Simulation summary

Formula & Symmetry & Method & Remark & Mixing energy relative to V and Nb in the Im$\bar{3}$m structure [meV per atom] \\
\hline
cubic Nb$_3$V & Fm$\bar{3}$m & DFT-PBE & doubtful: it includes the strain energy of another functional's geometry & 51.26 \\